Simulation summary

When a C atom (bonded to H, N and C; one of 2 alike) of intact adsorbed pyridine on clean α-Al₂O₃(11̄02) surface (surface coverage 0.82 nm⁻²) is calculated with PBEsol ΔSCF on r²SCAN+rVV10 geometries (remark: not checked against measurements; less sure, as electrons probably drifted into a level that the hole pulls down), the core-level C 1s binding-energy shift (relative to C bonded to H, N and C in gaseous pyridine) is 0.20 eV.

When a C atom (in C11H10Co2O5; bonded to O and Co, and to 4 W of the surface) of the adsorbed product of the step CCTBA → CO* + C11H10Co2O5* (CCTBA dissociates at its Co-C bond) on pristine W(110) (surface coverage 0.88 nm⁻²) is calculated with PBEsol ΔSCF on r²SCAN+rVV10 geometries (remark: not checked against measurements; the product may have lower forms), the core-level C 1s binding-energy shift (relative to C bonded to O and Co in gaseous CCTBA, a mean over 6 such atoms, after adding the adsorbate-free surface's work function) is -3.55 eV.

When a C atom (bonded to O and Mo, and to O and 2 Cu of the surface) of intact adsorbed Mo(CO)6 on bare Cu2O(111) (coverage 0.81 per nm²) is calculated with HSE06 ΔSCF on r²SCAN+rVV10 geometries (remark: not checked against measurements; another termination may be more stable; the surface is metastable, as it has a lower form; partly dissociated, with a bond stretched by over 18%; includes a rearrangement of the slab; a bond of the surface opens; less sure, as electrons probably drifted into a level that the hole pulls down), the core-level C 1s binding-energy shift (relative to C bonded to O and Mo in gaseous hexacarbonylmolybdenum) is -0.94 eV.

When a C atom (in C5H4; bonded to 2 C, and to 2 Mo of the surface) of the adsorbed product of the step C5H5* → C5H4* + H* (earlier: Cp is adsorbed alone) on pristine Mo(110) (surface coverage 0.89 nm⁻²) is calculated with PBEsol ΔSCF on r²SCAN+rVV10 geometries (remark: not checked against measurements; the product may have lower forms), the core-level C 1s binding-energy shift (relative to C bonded to H and 2 C in gaseous CpH, C-C 1.35 to 1.46 Å, after adding the adsorbate-free surface's work function) is -1.59 eV.